First-principles data

* interstitial C near the interface of Al2O3 on 4H-SiC(0001), 0.7 Å into the amorphous Al2O3 from interface 1, the Si face, (0001), of 4H-SiC against Al2O3, bonded to 1 C + 3 Si at charge +2, bonded to 4 Si at charge -2: hybrid DFT (HSE06) (remark: one site in one model; a metastable level; includes a wider rearrangement of the stack; its depth differs with its charge; this method missed its lab check; includes rebonding) vertical transition level for charge +1 to +2 above the VBM of 4H-SiC 1.15 eV, Franck-Condon relaxation energy in charge state +2 after the vertical transition from +1 1.71 eV, ΔQ = (Σ mi ΔR_i²)^½ between charge states +2 and +1 3.7 amu^½ Å
* clean Ta(110) single-crystal surface, ordered monolayer of the alkyne C20H38 (R-C≡CH → RCC* + ½ H2, R = octadecyl), 5.21 molecules per nm², 2 per cell: optB88-vdW on rev-vdW-DF2 geometries (remark: not checked against measurements; noisy by about 0.05 eV) work function of the bare surface 4.99 eV
* H loss from adsorbed HCOOH to give HCOO* and H* on Mo(110) after preadsorption of 2.3 C5H5 per nm², 1.75 nm² cell: rev-vdW-DF2 ZPE correction to the forward barrier -0.16 eV
* theta-Al2O3 (C2/m), N on O's site, on the O site with 3 Al neighbours at a mean 1.83 Å, net spin 0 μB at charge +3 and 1 μB at charge +2: DFT (r2SCAN) (remark: it has rearranged away from the named sites; the same atoms are lower as another defect; one charge would lose its carrier to a band; such values missed their lab check) relaxation energy in charge state +2, from the equilibrium geometry of charge state +3 5.05 eV
* fluorine substituting for oxygen in amorphous indium gallium oxide with In:Ga = 1:5, charge +1, as a fluoride ion, with F bonded to Ga at 1.97 Å, Ga at 2.08 Å: DFT (r2SCAN) (remark: a learned potential made the glass) highest harmonic vibrational frequency of the defect atoms (host fixed) 410 cm⁻¹, QTAIM charge of that F atom -0.81 e
* hydroxylated rutile-SnO2(110) carrying 4.7 terminal OH nm⁻² and 4.7 bridging OH nm⁻², reaction O-ZnMe* + H2O → O-Zn(OH)* + CH4 (co-reactant's ligand exchange; following O-H* + ZnMe2 → O-ZnMe* + CH4; the grafted Zn is bonded to one O and one OH of the surface), 1.29 nm² cell: RPBE//r2SCAN+rVV10 (remark: not checked against measurements; other bonds change too; sensitive to the slab's thickness) net reaction energy including product desorption, from separated reactants to separated products -0.49 eV, reaction energy from separated reactants to adsorbed products, before desorption -0.43 eV, desorption energy E_des (gaseous product) -0.06 eV
* wurtzite AlN, complex of lithium on the aluminum site and carbon on the nitrogen site, charge -1, atom: Al with 3 N at 1.87 to 1.93 Å and 1 C at 1.93 Å, 1.9 Å from the defect: HSE06 ΔSCF on r2SCAN geometries (remark: such values missed their lab check, which had only other elements) Al 2p core-level binding energy shift from the defect-free crystal -0.73 eV
* SiMe3Cl adsorbed on GaAs(100)-(2×2), ending in As dimers with one H each, coverage 0.78 per nm², intact: HSE06-D3//r2SCAN+rVV10 (remark: not checked against measurements) adsorption energy (negative if bound) -0.63 eV
* amorphous In-Zn mixed oxide with a molar In-to-Zn ratio of 1:5, Zn atom (with a share of the trapped electrons; neighbours O at 1.92 and 1.98 Å; nearest metal Zn at 2.49 Å; 3.0 Å from the defect) at interstitial H (charge -1; as a hydroxyl; nearest metals Zn at 2.4 Å, Zn at 2.4 Å, Zn at 2.4 Å, Zn at 2.6 Å and Zn at 2.7 Å): DFT (r2SCAN) (remark: a learned potential made the glass; metals trap two of the electrons, and in HSE06 such forms are almost never as stable as charge +1; includes a lasting rearrangement of the glass) gain ΔNs in sphere-integrated s-state occupation, referenced to the same atom in the defect-free system 0.12
* Al(CH3)2Cl* → Al(CH3)2* + Cl* on Al/Sc-terminated Al3Sc(111) with 4.3 preadsorbed N(CH3)2 per nm², 1.16 nm² cell: harmonic transition-state theory on optB88-vdW//rev-vdW-DF2 (remark: the same calculation in rev-vdW-DF2 missed its lab check on clean surfaces' barriers; the surface itself rearranges; the layer rearranges into a higher form than its reference, and a lower one may exist; an adsorbed state may be short-lived; the barrier may be far too high, as the path may not begin at the reactant's lowest pose; a lower path, on which other bonds change too, may exist; may be too fast, as any rise to the separated fragments isn't counted) log10 of the forward rate constant in s⁻¹ at 200 °C -2.5, log10 of the forward rate constant in s⁻¹ at 300 °C 0.0, log10 of the forward rate constant in s⁻¹ at 400 °C 1.8
* diamond-cubic Ge (Fd-3m), complex of an oxygen interstitial and substitutional boron, at the measured lattice, charge -1, C1 but nearly Cs symmetry: DFT-PBEsol length of the O–B bond at the defect center in a supercell of 64 lattice sites with single-k-point sampling 1.373 Å
* dried amorphous SiO2, with strained, exposed Si and 1.4 free OH per nm², reaction O-H* + InMe3 → O-InMe2* + CH4 (first ligand exchange), 1.45 nm² cell: rev-vdW-DF2//r2SCAN+rVV10 (remark: not checked against measurements; one patch of a glass that a learned potential made) reaction energy after byproduct desorption, relative to the separated reactants -1.63 eV, reaction energy from isolated reactants to adsorbed products (before desorption) -1.75 eV, desorption energy of the gaseous byproduct 0.12 eV